Calculated properties

At the r2SCAN on HSE06 geometries level, the Al-Al pair (AlHf–AlHf) in monoclinic HfO₂ in P2₁/c (charge -1, spin 1/2, about C1 symmetry, nucleus: O with 1 Al at 1.92 Å and 1 Hf at 2.18 Å, with the most spin) (remark: this charge is never the stable one) shows a quadrupole coupling eQVzz/h of ¹⁷O of -11.4 MHz and a net spin on the atom (in its Voronoi cell) of 0.689 electrons. According to G0W0@ωB97X-D3(BJ)//ωB97X-D3(BJ), gaseous Si(SiH3) (name: (silyl)silicon) (remark: not checked against measurements) has a binding energy of occupied level 1 (counted from the highest, with levels of like energy grouped) of 8.0 eV, a binding energy of occupied level 2 (counted from the highest, with levels of like energy grouped) of 9.0 eV, a binding energy of occupied level 3 (counted from the highest, with levels of like energy grouped) of 9.4 eV, a binding energy of occupied level 4 (counted from the highest, with levels of like energy grouped) of 12.6 eV, a binding energy of occupied level 5 (counted from the highest, with levels of like energy grouped) of 14.3 eV and a binding energy of occupied level 6 (counted from the highest, with levels of like energy grouped) of 15.1 eV.